Computed values

Compound  System  Functional  Remark  Dissociation energy at 0 K [eV]
gas-phase dissociation Y(iPr-fmd)⁺ → Y + iPr-fmd⁺ (rearranged)  iPr-fmd: N,N'-diisopropylformamidinato  ωB97M-V//ωB97X-D3(BJ)  not checked against measurements; an atom's spin-orbit lowering may be too small  5.20